[RPA@PBEsol//r²SCAN+rVV10] H₂O on the Si₀.₅Ge₀.₅(100) surface bearing OH on Si and H on Ge of every dimer in the alternate-side configuration, non-dissociative adsorption, θ = 0.82 nm⁻² (remark: not checked against measurements; one random arrangement of the alloy): adsorption energy, defined as E(adsorbate/surface) − E(surface) − E(free adsorbate) = -0.54 eV
[DFT (r2SCAN)] monoclinic hafnium dioxide, pair made of a Si atom occupying a Hf lattice site and a N interstitial, charge -1, at a 4-fold site of O, C1 symmetry, local vibrational mode: the 2nd highest of 4 (remark: its lab check passed, but had no case like this): isotopic shift Δν in the harmonic approximation (³⁰Si relative to ²⁸Si at the Si atom of the defect) = -7.9 1/cm, Δω_harm (¹⁶O → ¹⁸O at an O site 1.65 Å from the defect Si) = -7.6 1/cm
[harmonic transition-state theory on r²SCAN+rVV10//rev-vdW-DF2] CH₂CCH* dissociation to CHCCH* + H* over the hexagonal MoSi₂(10-11) surface with Si termination (remark: the same calculation in rev-vdW-DF2 missed its lab check on barriers): log10 of the rate constant of the forward reaction in s⁻¹ at 200 °C = 7.5, log10 of the rate constant of the forward reaction in s⁻¹ at 300 °C = 8.4, log10 of the rate constant of the forward reaction in s⁻¹ at 400 °C = 9.1, log10(k_rev/s⁻¹) at 300 °C, per site at unit coverages = 5.6
[LAK on r²SCAN geometries] amorphous In-Ga-O with In:Ga = 1:2, O atom (bonded to 2 Ga at 1.80 to 1.82 Å), pristine structure from quench run 2 (remark: such values missed their lab check; a learned potential made the glass): C_Q(¹⁷O) = -4.99 MHz
[ωB97M-V/C-PCM//B3LYP-D4] aqueous cleavage of the Si-C bond of Si(OH)3-C≡CH (a cluster model of a low-k film, as made or after a plasma) by HF, 3 extra explicit H2O, [etchant] = 1 M, associative pathway (remark: this method missed its lab check): Gibbs free energy of the reactant complex relative to the separated reactants at 25 °C = 17.5 kJ/mol, Gibbs free energy of the first transition state (Si-F bond formation and 2 H transfers) relative to the separated reactants at 25 °C = 67.4 kJ/mol, G(adduct intermediate) − G(separated reactants) at 25 °C = 38.5 kJ/mol, free energy of the second transition state (Si–C bond breaking, 2 hydrogen transfers) with respect to the isolated reactants at 25 °C = 94.6 kJ/mol, product-complex free energy at 25 °C, referenced to the free reactants = -64.5 kJ/mol
[ωB97M-V//ωB97X-D3(BJ)] gas-phase dissociation LaCl3(OMe2)⁺ → LaCl2(OMe2) + Cl⁺ (remark: not checked against measurements): dissociation energy at 0 K = 9.04 eV
[r²SCAN + T-matrix and Boltzmann transport] MgO (Fm-3m), Li on Mg's site, charge -1, no free-carrier scattering, 1e20 defects/cm³ (remark: this method missed its lab check on dopants that give free carriers; the defect's scattering is probably a little low): average inverse relaxation time for phonon-defect scattering at 2 THz = 0.080 ns⁻¹, average inverse relaxation time for phonon-defect scattering at 3 THz = 0.31 ns⁻¹, average inverse relaxation time for phonon-defect scattering at 4 THz = 0.86 ns⁻¹, average inverse relaxation time for phonon-defect scattering at 6 THz = 5.3 ns⁻¹, average inverse relaxation time for phonon-defect scattering at 8 THz = 34 ns⁻¹, average inverse relaxation time for phonon-defect scattering at 12 THz = 90 ns⁻¹
[DFT (r2SCAN)] Cu (Fm-3m), cleavage through a sheet of interstitial H in the (110) plane, 2.77 H per nm² or 1 per 4 primitive cells of the plane, neutral cell, cut between atomic planes 1.26 Å apart (remark: not checked against measurements): energy per unit cross-sectional area to cleave into two relaxed surfaces = 3.37 J/m^2